{"compound": "interstitial O near the interfaces of the HfO₂/SiO₂ stack on Si(001)", "system": "2.7 Å into the amorphous SiO2 from interface 2, the first interface of SiO2 with HfO2, bonded to 2 Si at charge -1, bonded to 2 Si at charge -2", "method": "r²SCAN", "remark": "one site in one model; shallow levels aren't counted; its rebonding leaves an atom further out short of a bond", "stable charge state at the Si VBM [e]": -1, "stable charge state at the Si CBM [e]": -2}